Computed values

1. NaLiBa2F6 in P21/c, No. 14: hybrid DFT (HSE06) calculated minimum direct energy gap 9.04 eV
2. LuRhPtSi in Cmcm: DFT (r2SCAN) total magnetic moment per atom 0.00 μB per atom
3. GdBO3 (gadolinium borate) in Pnma, No. 62: DFT (r2SCAN) formation energy -3.27 eV/atom
4. ScNbN2 in P63/mmc: DFT (PBE) volume per atom 10.9 Å³/atom
5. CaMg4ZnP4 in P3m1, No. 156: DFT (r2SCAN) density 2.75 g/cm^3, energy relative to the most stable decomposition products 16 meV atom⁻¹, cohesive energy (E_coh) 3.29 eV/atom
6. Cs2HgPdF6 in Fm-3m, No. 225: hybrid DFT (HSE06) largest local moment 1.44 μB, magnetisation μ_0M 0.00 T, E(lowest non-FM order) − E(FM) -23 meV per magnetic atom
7. BiIrSe in R3, No. 146: hybrid DFT (HSE06) calculated VBM–CBM gap 1.20 eV
8. Ti2Ni3Sn2 in R3m: DFT (PBE) volume per atom 15.8 Å³/atom